Co3Nb2Si [P6_3/mmc]
functional: G0W0 from r2SCAN
G0W0 electron lifetime at 2 eV: 4.5 fs
G0W0 electron inelastic scattering length at 2 eV: 1.4 nm
G0W0 electron inelastic scattering length at 5 eV: 0.6 nm
G0W0 hole lifetime at 2 eV: 3.2 fs
inelastic mean free path (IMFP) of 2 eV holes from G₀W₀: 0.44 nm

Ba2AmHfO6 [P4/mmm]
functional: DFT-HSE06
Δn at 193 nm (HSE06 bands): 0.080
n(193 nm, HSE06): 2.44